Simulation summary

r2SCAN+rVV10 predicts that the (10-11) surface of Ba2AuO2Br (R-3m) has a surface energy of 0.6 J m⁻².

r2SCAN+rVV10 predicts that the ScIn3 (112) surface (I4/mmm) has a surface energy of 1.0 J m⁻².

DFT (r2SCAN) gives the (331) surface of LiNi2Si (Fm-3m) (no spin) a surface energy of 1.5 J m⁻².

DFT (r2SCAN) predicts that the ThMg2Si2 (001) surface (P4/mmm) has a surface energy of 1.1 J m⁻².

r2SCAN+rVV10 predicts that the ZrCu2Zn (331) surface (Fm-3m) has a surface energy of 2.1 J m⁻².

DFT (r2SCAN) predicts that the beta-Ga2O3 (100) surface has a surface energy of 0.7 J m⁻².

DFT (r2SCAN) gives the (321) surface of Si31Bi (I-43m) a surface energy of 1.5 J m⁻².

r2SCAN+rVV10 gives the BaIr2Ge2 (001) surface (I4/mmm) a surface energy of 1.0 J m⁻².

r2SCAN+rVV10 gives the W2OsB2 (100) surface (Pnnm) a surface energy of 3.6 J m⁻².

DFT (r2SCAN) gives the YMg2Si2 (001) surface (P4/mmm) a surface energy of 1.1 J m⁻².

r2SCAN+rVV10 predicts that the Ba2CuO2I (10-14) surface (R-3m) has a surface energy of 0.5 J m⁻².

r2SCAN+rVV10 gives the Sr2AuO2I (0001) surface (R-3m) (remark: may be polar) a surface energy of 1.3 J m⁻².

r2SCAN+rVV10 gives the Sr2AgO2Br (10-17) surface (R-3m) a surface energy of 0.7 J m⁻².

r2SCAN+rVV10 gives the (131) surface of LaRhGe2 (Cmcm) a surface energy of 1.3 J m⁻².

r2SCAN+rVV10 predicts that the (001) surface of ThCr2Si2-type SrCo2Si2 (I4/mmm) (no spin) has a surface energy of 1.4 J m⁻².

r2SCAN+rVV10 gives the (01-12) surface of SrAlSiH (P3m1) (remark: may be polar) a surface energy of 1.1 J m⁻².